Computed values

When MgRh$_2$B$_2$ (space group C2/c, no. 15) is calculated with r²SCAN, the total magnetic moment per atom is 0.00 μB per atom.

When Mg2RuB2 (space group Immm) is calculated with r²SCAN, the total magnetic moment per atom is 0.00 μB per atom.

We ran HSE on LaB$_3$O$_6$ (space group C2, no. 5) and found that its total magnetic moment per atom is 0.00 μB per atom.

When K$_2$FeO$_3$ (space group P2$_1$/c, no. 14) is calculated with r²SCAN, the total magnetic moment per atom is 0.00 μB per atom.

We ran r²SCAN on Th2In (space group I4/mcm) and found that its total magnetic moment per atom is 0.00 μB per atom.

When MnCrS$_2$ (space group R3m, no. 160) is calculated with r²SCAN (remark: the magnetic order is undecided), the total magnetic moment per atom is 0.38 μB per atom.

When CuSiO$_2$F$_2$ (space group Imma, no. 74) is calculated with r2SCAN+rVV10, the total magnetic moment per atom is 0.00 μB per atom.

We ran r²SCAN on Sm$_3$AuO$_6$ (space group P$\bar{1}$, no. 2) (remark: 4f moments left out) and found that its total magnetic moment per atom is 0.00 μB per atom.

We ran r²SCAN on Hf$_6$NiGe$_2$ (space group I4/m, no. 87) and found that its total magnetic moment per atom is 0.00 μB per atom.

We ran r²SCAN on Sc$_2$FeGa$_8$ (space group P4/mmm, no. 123) and found that its total magnetic moment per atom is 0.00 μB per atom.

We ran HSE on Li5CuN2 (space group Pmmm) and found that its total magnetic moment per atom is 0.00 μB per atom.

When CaGaSn (space group P63/mmc) is calculated with r2SCAN+rVV10, the total magnetic moment per atom is 0.00 μB per atom.

We ran GGA-PBE on V$_3$B$_2$S$_2$ (space group P$\bar{3}$m1, no. 164) and found that its total magnetic moment per atom is 0.00 μB per atom.

We ran r²SCAN on CrSnOsO$_6$ (space group P4$_2$nm, no. 102) and found that its total magnetic moment per atom is 0.00 μB per atom.

We ran r²SCAN on KFe5CrS7 (space group Cm) and found that its total magnetic moment per atom is 0.00 μB per atom.

When Sr$_2$CoTi$_2$O$_7$ (space group Cmcm, no. 63) is calculated with r2SCAN+U, the total magnetic moment per atom is 0.00 μB per atom.